Computed values

r2SCAN gives cubic K<sub>6</sub>MgBr<sub>2</sub>Cl<sub>6</sub> [Fm-3m, no. 225] an ε<sub>elec</sub> from r2SCAN of 2.24.
r2SCAN predicts that triclinic HgGeF<sub>6</sub> [P-1, no. 2] has an ε<sub>elec</sub> from r2SCAN of 2.72.
r2SCAN gives Cs4Te3S3 [P21/m] an ε<sub>elec</sub> from r2SCAN of 4.93.
r2SCAN gives wurtzite-derived Zn<sub>3</sub>MoN<sub>4</sub> an ε<sub>elec</sub> from r2SCAN of 7.04.
r2SCAN predicts that MgCo2O4 [Fd-3m] has an ε<sub>elec</sub> from r2SCAN of 5.94.
r2SCAN predicts that Na2SbAsSe4 [P1] has an ε<sub>elec</sub> from r2SCAN of 7.65.
r2SCAN predicts that ferroelectric LN has an ε<sub>elec</sub> from r2SCAN of 4.90. When LiNbO3 (R3c) is measured, the electronic permittivity is 4.5 (single crystal, at 1060 nm, square of refractive index at 1.06 um).
r2SCAN gives rhombohedral magnesium hexafluorogermanate (MgGeF<sub>6</sub>) [R-3, no. 148] an ε<sub>elec</sub> from r2SCAN of 2.00.
r2SCAN gives monoclinic RbSbS<sub>2</sub> [Cc, no. 9] an ε<sub>elec</sub> from r2SCAN of 4.32.
r2SCAN predicts that tetragonal ZnGa<sub>2</sub>SnN<sub>4</sub> [P-42m, no. 111] has an ε<sub>elec</sub> from r2SCAN of 6.43.
r2SCAN gives stibioclaudetite (SbAsO<sub>3</sub>) an ε<sub>elec</sub> from r2SCAN of 4.22.
r2SCAN gives cubic double perovskite strontium aluminum niobate an ε<sub>elec</sub> from r2SCAN of 4.24.
r2SCAN predicts that trigonal potassium pentavanadate (K<sub>3</sub>V<sub>5</sub>O<sub>14</sub>) [P31m, no. 157] has an ε<sub>elec</sub> from r2SCAN of 4.10.
r2SCAN gives HgV2O6 [Pbca] an ε<sub>elec</sub> from r2SCAN of 6.17.
r2SCAN predicts that monoclinic barium iodate (Ba(IO<sub>3</sub>)<sub>2</sub>) [Cc, no. 9] has an ε<sub>elec</sub> from r2SCAN of 3.27.
r2SCAN gives bromellite (beryllia) an ε<sub>elec</sub> from r2SCAN of 2.95. Experimentally, it has an electronic permittivity of 2.93 (infrared Lorentz oscillator parameter).
r2SCAN predicts that orthorhombic YIn<sub>11</sub>N<sub>12</sub> [Pmc2<sub>1</sub>, no. 26] has an ε<sub>elec</sub> from r2SCAN of 8.22.
r2SCAN gives orthorhombic arsenic pentaselenide (As<sub>2</sub>Se<sub>5</sub>) [Fdd2, no. 43] an ε<sub>elec</sub> from r2SCAN of 6.38.
r2SCAN gives trigonal Sb(BO<sub>3</sub>)(TeO<sub>3</sub>) [P31c, no. 159] an ε<sub>elec</sub> from r2SCAN of 3.81.
r2SCAN gives FeTiTe [F-43m] an ε<sub>elec</sub> from r2SCAN of 19.10.
r2SCAN gives monoclinic CaNiCo<sub>2</sub>O<sub>6</sub> [C2/m, no. 12] an ε<sub>elec</sub> from r2SCAN of 7.39.
r2SCAN predicts that rhombohedral AgBiTi<sub>2</sub>O<sub>6</sub> [R3, no. 146] has an ε<sub>elec</sub> from r2SCAN of 6.52.
r2SCAN predicts that rhombohedral Mg<sub>2</sub>Pt<sub>3</sub>O<sub>8</sub> [R-3m, no. 166] has an ε<sub>elec</sub> from r2SCAN of 5.48.
r2SCAN gives InAlTe2IBr [P3m1] an ε<sub>elec</sub> from r2SCAN of 5.44.
r2SCAN predicts that orthorhombic BaSiN<sub>2</sub> [Cmce, no. 64] has an ε<sub>elec</sub> from r2SCAN of 4.90.
r2SCAN gives delafossite CuScO2 [R-3m] an ε<sub>elec</sub> from r2SCAN of 5.51.
r2SCAN predicts that Na4OI2 [I4/mmm] has an ε<sub>elec</sub> from r2SCAN of 3.24.
r2SCAN gives monoclinic ZnGa<sub>2</sub>Te<sub>2</sub>Se<sub>2</sub> [C2, no. 5] an ε<sub>elec</sub> from r2SCAN of 8.00.
r2SCAN predicts that rhombohedral YGaSe<sub>3</sub> [R3m, no. 160] has an ε<sub>elec</sub> from r2SCAN of 7.31.
r2SCAN predicts that orthorhombic copper(I) dicyanamide (CuC<sub>2</sub>N<sub>3</sub>) [Cmcm, no. 63] has an ε<sub>elec</sub> from r2SCAN of 4.40.
r2SCAN gives orthorhombic Cs<sub>3</sub>KRe<sub>2</sub>N<sub>6</sub> [Cmc2<sub>1</sub>, no. 36] an ε<sub>elec</sub> from r2SCAN of 4.24.
r2SCAN predicts that WS2 [P31m] has an ε<sub>elec</sub> from r2SCAN of 17.97. In the lab, WS2 (3R, R3m) shows an electronic permittivity of 19 (in the basal plane, 298 K, derived from reflectance at 0.83 um).